DFT results

r2SCAN meta-GGA run on (102) Bi2TbO4Br surface (space group P4/mmm), terminated by O over O and Bi (remark: 4f levels left out) finished: tensile surface stress averaged over directions = 0.9 N/m
r2SCAN meta-GGA run on chlorargyrite (AgCl), (311) facet, terminated by half a plane of Ag over Cl finished: tensile surface stress averaged over directions = 0.0 N/m